Calculated properties

compound, system, theory, remark, "change in transition-state energy from the clean surface, with both energies relative to the gas [eV]"
reaction Si3H8* → SiH3SiHSiH3* + H* on Si-terminated tetragonal MoSi2(112) precovered with 3.6 (Cp) per nm², cell cross-section 1.65 nm^2, RPBE//rev-vdW-DF2, "the barrier may be too high, as the path starts above the reactants' lowest state; the layer rearranges into a higher form than its reference, and a lower one may exist; the search may have missed a lower arrangement of the layer; the clean surface's cell may differ in width", 1.92
SiH2Cl2* → SiHCl2* + H* on the Si-terminated MnP-type RhSi(011) surface (b < a < c setting) with 12.6 Si nm⁻² preadsorbed, cell cross-section 1.58 nm^2, RPBE//rev-vdW-DF2, the search may have missed a lower arrangement of the layer; it binds differently on the clean surface, 0.58
reaction ScCp2Cl* → ScCp2* + Cl* on Al/Sc-terminated Al3Sc(111) precovered with 2.5 (Cp) per nm², cell cross-section 2.03 nm^2, RPBE//rev-vdW-DF2, the surface itself rearranges, 1.00
surface reaction Si3H8* → SiH3SiH2SiH2* + H* over Si-terminated CoSi2(111) with a preadsorbed ethylcyclopentadienyl density of 3.4 per nm², cell cross-section 1.49 nm^2, RPBE//rev-vdW-DF2, "the layer has a lower arrangement that the search missed; the barrier may be too high, as the path starts above the reactants' lowest state; the clean surface's cell may differ in width; the clean surface's value is doubtful", 2.13